Calculated properties

crystal; symmetry; system; method; density of electronic states g(E) within roughly 0.2 eV on either side of the Fermi level [states/eV per atom]
rhombohedral Y2InP(11-20) surface; R-3m; d_slab = 7.7 Å; WC; 0.696